| Compound | Symmetry | Method | Elongation of the equilibrium shape | Flatness of the equilibrium shape | Share of the equilibrium shape on its main form of face [%] | Mean surface energy of the equilibrium shape [J/m²] | Formation energy of a 5 nm particle [eV per atom] | Sphericity of the equilibrium shape |
|---|---|---|---|---|---|---|---|---|
| tetragonal HgMg₄Se₅ | No. 119 | r²SCAN+rVV10 | 1 | 1.9 | 41 | 0.45 | -1.093 | 0.83 |